r2SCAN meta-GGA predicts that Ba12 O19 V4 in C2/m, #12 (remark: the magnetic order is undecided) has a net magnetic moment of 0.11 μB per atom.
PET-MAD, on structures that it relaxed and DFT didn't gives the (11-20) surface plane of Al3 Ir1 in P63/mmc, #194 (remark: on (11−20), with the saddle 0.33 eV below the gas) a barrier to splitting gaseous CO by a learned potential, which relaxed the structures of 0.00 eV.
r2SCAN+rVV10, against HSE06's band edges predicts that a Cr-on-Ga substitution (CrGa) in As1 Ga3 Se1 Te2 in Cm, #8 has a defect's donor level, below the conduction-band bottom of 1.28 eV, a defect's acceptor level, above the valence-band top of 0.66 eV and a defect's deepest level, from the nearer band edge of 0.66 eV.
r2SCAN+D4 predicts that Bi1 Ge1 Te3 in R-3, #148 has an exfoliation energy of 14.1 meV/Å².
BEEF-vdW, on RPBE's structures gives the (105) surface plane of Al2 Y1 in I41/amd, #141 (slab: large) an adsorption energy of O by BEEF-vdW of -2.66 eV.
r2SCAN+U gives Fe4 Hg1 Mg3 O48 P16 in P2, #3 a volume of 12.2 Å³ per atom.
r2SCAN meta-GGA gives Ac2O3 in P-3m1 an electronic permittivity of 4.19, a lowest optical vibration at Γ of 80 cm⁻¹ and a highest vibration at Γ, with the longitudinal shift of 520 cm⁻¹.
the study of a defect (r2SCAN+rVV10, along one configuration coordinate) predicts that Ge on N's site in MgC20N2F28 in P-1 has a width of the defect's emission band at half its height, at 300 K of 0.50 eV and a defect's Huang-Rhys factor of 12.2.
r2SCAN meta-GGA predicts that a neutral O vacancy in V3Si2O8 in Cmce has a change of the net moment by a vacancy of 0.00 μB.
r2SCAN meta-GGA gives the (010) surface of Hf3CuN in Cmcm a surface energy of 2.30 J/m².
r2SCAN meta-GGA gives the (001) surface of Nb3WMo in I4mm (remark: on the first side of (001), next to Nb) an energy of H2's fragments side by side in r2SCAN of -1.55 eV.
r2SCAN meta-GGA gives Mn3Co2 in R-3m a volume of 12.3 Å³ per atom.
r2SCAN+rVV10 gives As1 Sc5 Se4 in I4/m, #87 a net magnetic moment of 0.00 μB per atom.
r2SCANh gives Ba2Cu2HfSe5 in C2/m a calculated band gap of 0.83 eV.
r2SCAN meta-GGA gives Bi2 O9 Se3 in P21/c, #14 a net magnetic moment of 0.00 μB per atom.
r2SCAN+rVV10 gives the (10-12) surface plane of Co2 O6 Sb1 in P-31m, #162 a work function of 6.32 eV.